DFT results

formula & space group & system & functional & result \\
\hline
Sn₁₆InBe₁₅P₃₂ & P4̄, No. 81 & (121) face & r2SCAN meta-GGA & surface formation energy 0.94 J m-2 \\
Pd6B & C2/c & (13-3) surface & RPBE & electron work function 4.86 eV \\
Sr8Y3Cu8RhNb4O32 & P1 & - & r2SCAN+U & net spin moment 0.04 μB per atom \\
Zr₄GaN₃ & P6₃/mmc, No. 194 & (0001) face, slab: large & RPBE & energy of adsorption of OH (GGA-RPBE) -2.238 eV \\
Bi₄As₂Se₃ & P3̄m1, No. 164 & (0001) face & r2SCAN meta-GGA & surface formation energy 0.04 J m-2 \\
Y2NiRh4B4 & Fmmm & (100) surface & learned potential, on a structure that it relaxed and DFT didn't & MLIP adsorption energy of O (MLIP-relaxed structure, no DFT relaxation) -2.20 eV; adsorption energy of OH predicted by a machine-learned interatomic potential on its own optimized structure, with no DFT optimization -2.64 eV; MLIP adsorption energy of O relative to that of OH (MLIP-relaxed structure, no DFT relaxation) 0.44 eV \\
AlInTe₂ & I4/mcm, No. 140 & V_Te× center & r2SCAN+rVV10 & M_tot(with vacancy) − M_tot(pristine) 0.00 Bohr magnetons \\
dolomite-type barium titanium borate & R3̄, No. 148 & (0001) face & r2SCAN meta-GGA & surface formation energy 0.69 J m-2 \\